Simulation summary

compound & case & theory & remark & zero-point energy correction to the reaction energy from the separated reactants to the separated products [eV] \\
\hline
hydroxylated wurtzite ZnO(0001) surface with a bridging OH density of 5.6 nm⁻² & reaction O-H* + Zn(acac)2 → O-Zn(acac)* + Hacac (first ligand exchange), 1.08 nm² supercell & r2SCAN+rVV10 & the polar slab has an unscreened field & 0.02 \\